compound	space group	case	theory	remark	γ_surf [J/m2]
Ge(SeO3)2	P21/c	(101) surface	r²SCAN	-	0.7
TiSn2	Fddd	(010) surface	r²SCAN	-	0.9
hexagonal Mg-Ga-Al compound Mg14GaAl(10-11) surface	P-6m2, No. 187	-	r²SCAN	-	0.7
tetragonal zirconium sulfide (Zr21S8)	I4/m, No. 87	(411) surface	r²SCAN	-	1.7
trigonal InSiTe3(0001) surface	P-31m, No. 162	-	r2SCAN+rVV10	-	0.1
trigonal scandium indium oxide (Sc4In2O9)	P-3c1, No. 165	(01-11) surface	r²SCAN	-	1.6
monoclinic iron aluminum germanide (Fe4AlGe)	C2/m, No. 12	(001) surface	r²SCAN	-	1.6
RbCu4S3	P4/mmm	(103) surface	r²SCAN	perhaps lowered by a distortion	0.3